Task: estimate the r2SCAN result for Mg2Pd3Ga2 in C2/m.
Answer: 11 component of the elastic stiffness tensor in Voigt notation 166 GPa, 12 component of the elastic stiffness tensor in Voigt notation 72.1 GPa, 13 component of the elastic stiffness tensor in Voigt notation 67.9 GPa, 22 component of the elastic stiffness tensor in Voigt notation 166 GPa, 23 component of the elastic stiffness tensor in Voigt notation 67.3 GPa and 33 component of the elastic stiffness tensor in Voigt notation 196 GPa

Task: estimate the r2SCAN+rVV10 result for NbSeCl3 in P2/c.
Answer: 46 component of the elastic stiffness tensor in Voigt notation -1.0 GPa

Task: estimate the r2SCAN result for Cu2ZrTe2Se in C2/m.
Answer: 11 component of the elastic stiffness tensor in Voigt notation 91.8 GPa, 12 component of the elastic stiffness tensor in Voigt notation 28.8 GPa, 13 component of the elastic stiffness tensor in Voigt notation 28.2 GPa, 22 component of the elastic stiffness tensor in Voigt notation 103 GPa, 23 component of the elastic stiffness tensor in Voigt notation 29.5 GPa and 33 component of the elastic stiffness tensor in Voigt notation 66.2 GPa

Task: estimate the r2SCAN result for Ho5Ir2 in C2/c.
Answer: 11 component of the elastic stiffness tensor in Voigt notation 102 GPa, 12 component of the elastic stiffness tensor in Voigt notation 58.0 GPa, 13 component of the elastic stiffness tensor in Voigt notation 58.6 GPa, 22 component of the elastic stiffness tensor in Voigt notation 105 GPa, 23 component of the elastic stiffness tensor in Voigt notation 65.2 GPa and 33 component of the elastic stiffness tensor in Voigt notation 112 GPa